cubic Co (cobalt) [Fm-3m] by DFT-LDA → net magnetic moment 1.58 μB/atom; vs measured: saturation moment per atom = 1.7 μB (close-packed cubic)
monoclinic Fe7Rh4Ni3 [Pm] by DFT (PBE) → net magnetic moment 1.55 μB/atom
cubic CaPbCrNbO6 [F-43m] by DFT (r2SCAN) → net magnetic moment 0.30 μB/atom
tetragonal MnFePt6 [P4/mmm] by DFT (r2SCAN) → net magnetic moment 1.20 μB/atom